rhombohedral Rb5CuSbAs in R3m, constrained to the Cs5CuSbAs lattice / hybrid DFT (HSE06) / calculated band gap E_g: 0.78 eV
orthorhombic Ni5Tl in Cmmm / DFT (r2SCAN) (remark: doubtful: the result may have an error that comes from the set-up or the analysis) / frequency of the lowest Γ-point optical mode (negative values denote imaginary frequencies): -150.4 cm-1
La2Au in R-3m / DFT (PBEsol) / ρλ product along [001]: 11.29 10⁻¹⁶ Ω m²
rhombohedral Be3Cd2Zn2S7 in R3m / DFT (PBEsol) / hole effective mass (harmonic mean over directions): 0.708 m0 / Hill shear modulus: 33.41 GPa / E_Hill: 87.43 GPa / elastic stiffness coefficient c11: 117.0 GPa / elastic stiffness coefficient c12: 48.42 GPa